We ran RPA@r2SCAN on trigonal magnesium cadmium hafnium nitride (MgCd$_2$Hf$_3$N$_6$) (P31m) and found that its formation energy referenced to the P3m1 phases of MgHfN$_2$ and CdHfN$_2$ is 2.511 meV atom⁻¹.